crystal  space group  method  remark  result
TaMoC$_{2}$  P4/mmm, No. 123  r2SCAN  -  V/N 10.8 Å³/atom
SnS$_{2}$ (0001) [P-3m1] grown on MoSe$_{2}$ (0001) [P6$_{3}$/mmc]  -  r2SCAN+rVV10  -  work of separation (WoS) 0.261 J/m^2; d$_{min}$ (film–substrate) 3.51 Å; interface dipole 0.289 eV
BiOBr (001) [P4/nmm] grown on NdS$_{2}$ (100) [P2$_{1}$/c]  -  r2SCAN+rVV10  -  work of separation (WoS) 0.640 J/m^2; d$_{min}$ (film–substrate) 3.13 Å; interface dipole -0.266 eV
BeGeN2  Pna21  r2SCAN  -  volumetric mass density 4.93 g/cc; energy relative to competing phases -166 meV atom⁻¹; cohesion energy 5.05 eV/atom
LaMg$_{3}$ (111) [Fm-3m] grown on Mo$_{2}$C (010) [Pbcn]  -  r2SCAN+rVV10  -  work of separation (WoS) 3.64 J/m^2; d$_{min}$ (film–substrate) 2.21 Å
InGaN (In fraction 0.125)/InAlN (In fraction 0.375) heterostructure, (0001) orientation, at the in-plane lattice constant of In$_{0.125}$Ga$_{0.875}$N  -  HSE06+SOC  this method failed a lab check: barrier for holes  valence band discontinuity ΔE$_{v}$ (positive if higher in In$_{0.125}$Ga$_{0.875}$N) 0.127 eV
BaSnO$_{3}$ (110) [Pm-3m] grown on CuInSe$_{2}$ (110) [I-42d]  -  r2SCAN+rVV10  -  work of separation (WoS) 1.29 J/m^2; d$_{min}$ (film–substrate) 2.21 Å; interface dipole -0.449 eV
MgO (100) [Fm-3m]/BiCuS$_{2}$ (001) [Pnma]  -  r2SCAN+rVV10 with HSE06 band edges  -  valence band discontinuity ΔE$_{v}$ (positive if higher in MgO) -0.407 eV; conduction band discontinuity ΔE$_{c}$ (positive if higher in MgO) 5.08 eV
Al (100) [Fm-3m] grown on YSi$_{2}$ (001) [I4$_{1}$/amd]  -  r2SCAN+rVV10  -  work of separation (WoS) 2.25 J/m^2; d$_{min}$ (film–substrate) 2.59 Å; Φ(Al) − Φ(YSi$_{2}$) -0.223 eV
P42/mnm RuO2(100) on C2/m Ga2O3(100)  -  r2SCAN+rVV10  this method failed a lab check: work of separation  work of separation (WoS) 1.04 J/m^2
Nb (100) [Im-3m] grown on MgO (100) [Fm-3m]  -  r2SCAN+rVV10  this method failed a lab check: work of separation  work of separation (WoS) 1.12 J/m^2
Li$_{2}$O (111) [Fm-3m] grown on SrMg$_{2}$N$_{2}$ (0001) [P-3m1]  -  r2SCAN+rVV10  -  work of separation (WoS) 0.371 J/m^2; d$_{min}$ (film–substrate) 2.26 Å; interface dipole -1.18 eV
I4/mmm TiAl3(001) on Pnnm CrB4(101)  -  r2SCAN+rVV10  -  work of separation (WoS) 4.13 J/m^2; d$_{min}$ (film–substrate) 2.24 Å; Φ(TiAl$_{3}$) − Φ(CrB$_{4}$) -1.05 eV
Ti$_{2}$AlN (10-10) [P6$_{3}$/mmc] grown on SnO$_{2}$ (100) [P4$_{2}$/mnm], coincidence cell 2  -  r2SCAN+rVV10  -  d$_{min}$ (film–substrate) 1.79 Å; interface dipole -1.69 eV
MoTe$_{2}$ (001) [P2$_{1}$/m] grown on MgCl$_{2}$ (0001) [P-3m1]  -  r2SCAN+rVV10  -  d$_{min}$ (film–substrate) 3.86 Å; interface dipole 0.143 eV
Li$_{2}$Te (111) [Fm-3m]/CaMg$_{2}$Sb$_{2}$ (0001) [P-3m1]  -  r2SCAN+rVV10 with HSE06 band edges  -  valence band discontinuity ΔE$_{v}$ (positive if higher in Li$_{2}$Te) -1.80 eV; conduction band discontinuity ΔE$_{c}$ (positive if higher in Li$_{2}$Te) -0.0515 eV
CdS (0001)/Ho interface  -  r2SCAN  -  interfacial energy -4.02 J/m^2
ZrCo2Si2  I4/mmm  r2SCAN  -  calculated bandgap 0.00 eV
Fm-3m Pd(111) on P4/mmm TaRu(101), fit 2  -  r2SCAN+rVV10  -  work of separation (WoS) 4.86 J/m^2; d$_{min}$ (film–substrate) 2.40 Å; Φ(Pd) − Φ(TaRu) 0.592 eV
GaAs (110)/Ru$_{2}$Si interface  -  r2SCAN with HSE06 band edges  this method failed a lab check: a barrier's change between two contacts on one III–V crystal; this method failed a lab check: a barrier's change between two nitrides or other such compounds on Si or Ge  n-type Schottky barrier height 0.542 eV; p-type Schottky barrier height 0.683 eV
BiIn$_{4}$Sb$_{3}$O$_{16}$  P-1, No. 2  r2SCAN  -  net magnetic moment μ 0.00 μB/atom
Th$_{3}$GeO$_{4}$  P4/mmm, No. 123  r2SCAN  -  net magnetic moment μ 0.00 μB/atom
Au (110) [Fm-3m]/ZnGa$_{2}$O$_{4}$ (110) [Fd-3m] interface, coincidence cell 3  -  r2SCAN+rVV10 with HSE06 band edges  this method failed a lab check: a barrier's change between two metals on one substrate  n-type Schottky barrier height 1.40 eV; p-type Schottky barrier height 3.02 eV
Au (110) [Fm-3m]/AgInS$_{2}$ (110) [I-42d] interface  -  r2SCAN+rVV10 with HSE06 band edges  this method failed a lab check: a barrier's change between two metals on one substrate  n-type Schottky barrier height 0.576 eV; p-type Schottky barrier height 0.878 eV